formula	symmetry	case	method	remark	result	observed
monoclinic TaNb₃S₈	#10	neutral vacancy on the S sublattice (V_S) (site 1 of 4), supercell of 24 atoms	PBE+D3(BJ)	-	DOS near E_F (about ±0.4 eV) 0.489 states/eV per atom	-
YNbO4	P21	-	GGA-PBEsol	without LO-TO splitting	top zone-centre optical mode 757 cm^-1	YNbO4 (M fergusonite (monoclinic), C2/c): highest zone-centre phonon 832 cm⁻¹ (Raman-active modes only, Raman spectroscopy)
trigonal C₂As₂Te	#164	-	PBE+D3(BJ)	-	cell parameter a 3.169 angstrom; lattice parameter c 9.220 angstrom	-
orthorhombic HfTiSi₄(110) surface	#22	6.4 Å slab	GGA-PBEsol	-	DOS near E_F (about ±0.2 eV) 0.466 states/eV per atom	-